C6H16Cu2N2O12 (P-1) by r2SCAN+rVV10 => band gap pressure coefficient -19.7 meV/GPa, calculated volumetric deformation potential of the energy gap 0.41 eV, calculated rate of change of the minimum vertical gap with the natural logarithm of volume 0.41 eV, d ln μ/d ln V of the magnetic moment μ 0.02, bulk modulus 20.7 GPa
TiRuIrAl (F-43m) by r²SCAN => band gap pressure coefficient -5.8 meV/GPa, calculated volumetric deformation potential of the energy gap 1.42 eV, calculated rate of change of the minimum vertical gap with the natural logarithm of volume -1.50 eV, bulk modulus 246 GPa
La13Gd3O24 (C2) by r²SCAN => band gap pressure coefficient 9.8 meV/GPa, calculated volumetric deformation potential of the energy gap -1.21 eV, calculated rate of change of the minimum vertical gap with the natural logarithm of volume -0.86 eV, d ln μ/d ln V of the magnetic moment μ 0.02, bulk modulus 122 GPa
LiAl2PN4 (I-42m) by r²SCAN => band gap pressure coefficient 2.0 meV/GPa, calculated volumetric deformation potential of the energy gap -0.38 eV, calculated rate of change of the minimum vertical gap with the natural logarithm of volume 0.64 eV, bulk modulus 188 GPa
Y2MgS4 (Pnma) by r²SCAN => band gap pressure coefficient -24.2 meV/GPa, calculated volumetric deformation potential of the energy gap 1.60 eV, calculated rate of change of the minimum vertical gap with the natural logarithm of volume 1.60 eV, bulk modulus 66.0 GPa
C15H9BF2O3 (P-1) by r2SCAN+rVV10 => band gap pressure coefficient -126 meV/GPa, calculated volumetric deformation potential of the energy gap 1.54 eV, calculated rate of change of the minimum vertical gap with the natural logarithm of volume 1.38 eV, bulk modulus 12.2 GPa
SrAl2Te4 (I422) by r2SCAN+rVV10 => band gap pressure coefficient -53.5 meV/GPa, calculated volumetric deformation potential of the energy gap 1.52 eV, calculated rate of change of the minimum vertical gap with the natural logarithm of volume 0.12 eV, bulk modulus 28.5 GPa
LiBiO2 (P4/nmm) by r2SCAN+rVV10 => band gap pressure coefficient -23.5 meV/GPa, calculated volumetric deformation potential of the energy gap 1.43 eV, calculated rate of change of the minimum vertical gap with the natural logarithm of volume 1.29 eV, bulk modulus 61.0 GPa
CuMgPt2O6 (Cmmm) by r²SCAN => band gap pressure coefficient 5.2 meV/GPa, calculated volumetric deformation potential of the energy gap -1.07 eV, calculated rate of change of the minimum vertical gap with the natural logarithm of volume -1.39 eV, d ln μ/d ln V of the magnetic moment μ 0.12, bulk modulus 205 GPa
MnSc2TiO6 (P2_1/c) by r2SCAN+U => band gap pressure coefficient -41.6 meV/GPa, calculated volumetric deformation potential of the energy gap 4.86 eV, calculated rate of change of the minimum vertical gap with the natural logarithm of volume 4.78 eV, d ln μ/d ln V of the magnetic moment μ 0.10, bulk modulus 117 GPa
InNbF6 (R-3) by r²SCAN => band gap pressure coefficient -295 meV/GPa, calculated volumetric deformation potential of the energy gap 2.11 eV, calculated rate of change of the minimum vertical gap with the natural logarithm of volume 2.11 eV, bulk modulus 7.2 GPa
C20H10N4O2 (P-1) by r2SCAN+rVV10 => band gap pressure coefficient -64.0 meV/GPa, calculated volumetric deformation potential of the energy gap 1.01 eV, calculated rate of change of the minimum vertical gap with the natural logarithm of volume 0.98 eV, bulk modulus 15.8 GPa
CrSb(PO4)2 (P2_1/m) by r2SCAN+U => band gap pressure coefficient 41.4 meV/GPa, calculated volumetric deformation potential of the energy gap -2.45 eV, calculated rate of change of the minimum vertical gap with the natural logarithm of volume -2.43 eV, d ln μ/d ln V of the magnetic moment μ 0.03, bulk modulus 59.1 GPa
(NH4)2PaF7 (P2_1/c) by r2SCAN+rVV10 => band gap pressure coefficient 10.5 meV/GPa, calculated volumetric deformation potential of the energy gap -0.40 eV, calculated rate of change of the minimum vertical gap with the natural logarithm of volume -0.50 eV, bulk modulus 38.5 GPa
BaSrTi2O6 (P4/mmm) by r²SCAN => band gap pressure coefficient 12.9 meV/GPa, calculated volumetric deformation potential of the energy gap -2.39 eV, calculated rate of change of the minimum vertical gap with the natural logarithm of volume -2.79 eV, bulk modulus 185 GPa
NiMn4O8 (C2/m) by r2SCAN+U => band gap pressure coefficient -29.2 meV/GPa, calculated volumetric deformation potential of the energy gap 2.60 eV, calculated rate of change of the minimum vertical gap with the natural logarithm of volume 1.40 eV, d ln μ/d ln V of the magnetic moment μ 0.22, bulk modulus 88.9 GPa